Calculated properties

| compound | space group | method | result |
|---|---|---|---|
| Tl₂PdI₂Br₄ | C2/m, monoclinic | r2SCAN+rVV10 | formation energy -0.58 eV per atom |
| CaAg₂PuCl₈ | P2/m, monoclinic | r2SCAN+U | formation energy -1.72 eV per atom |
| Ra₂NpS₆ | P4₂/nmc, tetragonal | HSE06 | calculated min. direct gap 2.21 eV |
| Rb₂HgSeBr₆ | I4/mmm, tetragonal | r2SCAN+rVV10 | electron effective mass 0.33 m_0 |
| La₂CuRhO₆ | P1̄, triclinic | r2SCAN+U | number of 5d electrons per lanthanum atom in filled states 1.1; occupied La 5d band center relative to the Fermi level -3.72 eV; number of 4f electrons per lanthanum atom in filled states 0.2; occupied La 4f band center relative to the Fermi level -2.65 eV; number of 3d electrons per copper atom in filled states 9.2; occupied Cu 3d band center relative to the Fermi level -4.09 eV |
| CuAlF₆ | R3̄, rhombohedral | r2SCAN | B/G 0.95; longitudinal speed of sound 5.81 km s⁻¹; shear wave velocity 3.84 km s⁻¹; Debye sound velocity v_D 4.21 km s⁻¹; Θ_D 570 K; theoretical minimum κ_L 1.6 W m⁻¹ K⁻¹ |
| Na6ZnSi2 | C2/m | r2SCAN shifted to the HSE06 gap | n_∞ 3.79; high-frequency relative permittivity 14.3; index of refraction at 589 nm 2.96; Δn (long-wavelength limit) 1.161; birefringence value (Δn) at λ = 589 nm 0.256; direct absorption edge (α = 1 μm⁻¹) 0.91 eV |
| LaScRuSi₂ | I4̄m2, tetragonal | r2SCAN | imaginary part of the interband dielectric function at 3 eV 16; imaginary part of the interband dielectric function at 5 eV 7.5 |
| Nb₄MnRu₃ | P4/mmm, tetragonal | r2SCAN | average volume per atom 15.4 Å³/atom |
| Pd₅ZnSb | P4/mmm, tetragonal | r2SCAN | real part of the dielectric function at 633 nm -8.1; ε_2 at 633 nm 26 |
| Pd₆BeSb₂ | P6̄2m, hexagonal | r2SCAN | formation energy -0.47 eV per atom |
| MgPd5Cu2 | I4/mmm | r2SCAN | palladium 4d density of states at the Fermi energy per eV per palladium atom 0.73; copper 3d density of states at the Fermi energy per eV per copper atom 0.15 |
| BaRh₂InGa | P4/nmm, tetragonal | r2SCAN | σ_abs/V for a small spherical nanoparticle in water at λ = 400–700 nm 21 μm²/μm³; σ_abs/V for a small spherical nanoparticle in water at λ = 700–1350 nm 4.9 μm²/μm³ |
| BaPdAs | P213 | r2SCAN+rVV10 | elastic shear modulus 20.2 GPa; Young's modulus 55.3 GPa; Poisson ratio 0.36; density ρ 6.88 g/cc; modulus of hydrostatic compression 68.2 GPa; universal anisotropy index A^U 1.1 |
| CdBr | C2/m, monoclinic | r2SCAN+rVV10 | in-plane conduction-band effective mass 0.47 m_0; electron DOS mass m_de 0.88 m_0; effective density of states in the conduction band at room temperature 2.1e+19 per cm³; spacing of the two lowest CBs 2.13 eV; hole effective mass m_p* 1.9 m_0; hole mass m_h along the layers 1.5 m_0 |
| K₃BiPu₂S₆ | C2/m, monoclinic | r2SCAN+rVV10 | electron DOS mass m_de 11 m_0; effective density of states in the conduction band at room temperature 8.8e+20 per cm³; energy separation to the next conduction band of the same spin 0.00 eV; valence-band density-of-states effective mass 21 m_0; valence band effective density of states N_v at room temperature 2.4e+21 per cm³; spacing between the uppermost valence band and the next one of like spin 0.00 eV |